DFT results

crystal & system & theory & remark & result \\
\hline
hydrogenated amorphous carbon (a-C:H) with 36% H (modelled as C96H54) & one HF molecule, at one cell's bottleneck, in a ring of 21 C atoms, centred 1.37 Å from the nearest atom of the undisturbed glass, closest contact H to H 1.56 Å & PBE0-D3(BJ) on r2SCAN+rVV10 geometries & not checked against measurements; the glass is a bond-switching model & Ea for permeation (highest transition state on the easiest route through the glass vs. the free gas) 0.59 eV; activation energy for diffusion, from the most stable site to the top of the easiest path through the glass 1.12 eV \\
clean Si0.25Ge0.75(001)-(2×1) with ain-plane = a_Si (ε = −3.0%) & reaction PH3(g) → PH2* + H* (dissociative adsorption) at the two atoms of one dimer (bare Si and bare Si), 2.36 nm² cell & r2SCAN+rVV10 & not checked against measurements; one random arrangement of the alloy & adsorption energy before reaction (negative if bound) -1.22 eV; energy change on going from the separated reactants to the product -2.30 eV \\
gas-phase reaction ZnBr2 + HF → ZnFBr + HBr & - & r2SCAN-D4//PBE0-D3(BJ) & not checked against measurements; the saddle lies below the separated products; the barrier from the reactants' complex may be much higher & apparent enthalpy barrier of the single step at 298 K, relative to infinitely separated reactants 34.9 kJ mol⁻¹ \\
Si-I & substitutional gold, charge +1, spin 1, about Cs symmetry, nucleus: Si with 3 Si at 2.34 to 2.35 Å and 1 Au at 2.44 Å, 2.44 Å from the atom with the most spin & HSE06 & the ground state is unsure & spin density integrated over the atom's Voronoi cell 0.282 electrons; spin-up minus spin-down s occupation in the atom's PAW sphere 0.012 electrons; p contribution to the site's PAW-sphere spin magnetisation 0.107 electrons; atomic d spin population ρd (PAW sphere) 0.004 electrons \\
monoclinic HfO2 & interstitial nitrogen next to silicon incorporated on the hafnium sublattice, charge 0, spin 1/2, about C1 symmetry, nucleus: N with 1 O at 1.33 Å, 1 Si at 1.87 Å and 2 Hf at 2.32 to 2.77 Å, part of the defect and with the most spin & HSE06 & this charge is never the stable one & p contribution to the site's PAW-sphere spin magnetisation 0.480 electrons \\
gaseous SMe & name: methanethiyl radical & PBE0-D3(BJ)//ωB97X-D3(BJ) & not checked against measurements & vertical ionization energy 9.18 eV; vertical electron affinity 1.66 eV; vertical photodetachment energy of the anion 1.73 eV \\
α-quartz SiO2 & interstitial arsenic, in the growth that favours it most, with chemical potentials relative to the elements of 0 eV for As & r2SCAN with HSE06 band edges & a lower state may be missing; an unsure finite-size correction; not checked against measurements & defect formation energy of the +3 charge state for EF at the valence band edge -2.27 eV; defect formation energy of the +2 charge state for EF at the valence band edge -1.00 eV; defect formation energy of the -3 charge state for EF at the valence band edge 24.84 eV \\
bare Mo(110) slab & reaction MoO2Cl2 → MoOCl2* + O* at a full inhibitor layer of pyrrole (bound by pyrrole → C4H4N* + ½ H2; 4.6 per nm²), 1.54 nm² cell, gas at 10 Pa & transition-state theory on r2SCAN+rVV10 & not checked against measurements; from a constrained structure, not a true saddle; the adsorbed precursor is ionized, so this holds only at about one per cell; the inhibitors move aside, over an unknown barrier; the top may be a constrained point on the way into the layer; with estimated vibrations & Arrhenius Ea of the reaction from the adsorbed state at 400 °C 0.31 eV; log₁₀ of the Arrhenius prefactor for the surface reaction starting from the adsorbed state, in s⁻¹, at 400 °C 11.8; base-10 logarithm of the unimolecular rate constant from the adsorbed state in s⁻¹ at 400 °C 9.5; base-10 logarithm of the per-site forward rate in s⁻¹ at 400 °C, assuming no reverse reaction 2.2 \\